- zircon-type ZrSiO₄, H_O: r²SCAN (remark: this charge state isn't settled) distance from the H atom to its nearest neighbour, Zr (charge -2) 1.87 Å, displacement of the H atom from the lattice site (charge -2) 1.04 Å, distance from the H atom to its nearest neighbour, Si (charge -3) 1.78 Å, displacement of the H atom from the lattice site (charge -3) 1.06 Å
- HfZrO₄ (space group P2₁, #4), H_O, ordered alloy, lattice site 2a, coordination shell Zr ×2, Hf ×1, O ×1 at avg. 2.21 Å: r²SCAN (remark: this charge state isn't settled) distance from the H atom to its nearest neighbour, Zr (charge -2) 1.99 Å, displacement of the H atom from the lattice site (charge -2) 0.51 Å, distance from the H atom to its nearest neighbour, Zr (charge -3) 1.89 Å, displacement of the H atom from the lattice site (charge -3) 0.74 Å